First-principles data

| Crystal | Space group | Case | Theory | Remark | Result |
|---|---|---|---|---|---|
| SrRhNiBiSb | P4/nmm | +4.5% shear strain between [100] and [001] | DFT-r2SCAN | - | mean density of states in a window of roughly ±0.2 eV centred on E<sub>F</sub> 0.641 states/eV per atom; shear stress τ 1.396 GPa |
| Ta<sub>3</sub>W<sub>3</sub>Mo<sub>2</sub> | Immm, #71 | uniaxial strain ε = +1.2% along [001] | DFT-HSE06 | - | mean density of states in a window of roughly ±0.2 eV centred on E<sub>F</sub> 0.434 states/eV per atom; strain energy per atom 1.958 meV/atom; uniaxial tensile stress (negative in compression) 3.358 GPa |
| Co<sub>4</sub>Cu<sub>5</sub>Ni | P2/m, #10 | uniaxial strain ε = +1.6% along [100] | DFT (LDA) | - | mean density of states in a window of roughly ±0.2 eV centred on E<sub>F</sub> 1.200 states/eV per atom; spin polarization near the Fermi level -66.20 %; maximum local spin moment 1.647 μ_B |
| Ti<sub>4</sub>NbCo<sub>5</sub> | P4/mmm, #123 | under an applied pressure of 4 GPa | DFT-PBEsol | doubtful | mean density of states in a window of roughly ±0.2 eV centred on E<sub>F</sub> 1.000 states/eV per atom; maximum local spin moment 0.685 μ_B |
| Zr2CrAg | P4/mmm | - | DFT-HSE06 | - | mean density of states in a window of roughly ±0.2 eV centred on E<sub>F</sub> 0.629 states/eV per atom; mean Fermi velocity ⟨v<sub>F</sub>⟩ 5.391 10⁵ m/s |
| MAX-phase Nb<sub>2</sub>GaC | - | uniaxial strain ε = +0.5% along [0001] | DFT-HSE06 | - | mean density of states in a window of roughly ±0.2 eV centred on E<sub>F</sub> 0.334 states/eV per atom; strain energy per atom 0.195 meV/atom; uniaxial tensile stress (negative in compression) 1.143 GPa |
| ScCu<sub>2</sub>Co | P4/mmm, #123 | - | DFT-HSE06 | - | mean density of states in a window of roughly ±0.2 eV centred on E<sub>F</sub> 0.139 states/eV per atom |
| Zr<sub>2</sub>InN MAX phase | - | (0001) plane strained biaxially by +1.6% | DFT-r2SCAN | - | mean density of states in a window of roughly ±0.2 eV centred on E<sub>F</sub> 0.424 states/eV per atom; ⟨σ<sub>∥</sub>⟩ (tension positive) 3.746 GPa |